We ran r²SCAN molecular dynamics on the recoil ejection of HfF2 from the surface of fluorine-modified monoclinic HfO$_{2}$($\bar{1}$11) (formerly bare, O substituted by 2 F, 0.8 per nm²) (E$_{kick}$ = 21.24 eV away from the surface along its normal, on HfF$_{2}$ as a whole incl. bridging ligands, single run, 5 Hf-O and 3 F-Hf anchoring bonds, Hf 1.23 Å below the topmost atom, 1.31 nm² cell, 0 K, fragment tracked as kicked atoms with attached ligands, dissociated ones removed) and found that its upward displacement of the departing fragment at t = 13.52 fs is 0.57 angstrom, its upward displacement of the departing fragment at t = 26.99 fs is 1.08 angstrom, its upward displacement of the departing fragment at t = 41.92 fs is 1.57 angstrom, its upward displacement of the departing fragment at t = 57.28 fs is 2.02 angstrom, its upward displacement of the departing fragment at t = 76 fs is 2.51 angstrom and its upward displacement of the departing fragment at t = 100.72 fs is 3.01 angstrom.